{"formula": "Ti4C2AsP", "sg": "#187", "case": "Ti_i[0] center, 32-atom cell", "xc": "HSE06", "density of states within about 0.4 eV of the Fermi energy [states/eV per atom]": 0.302}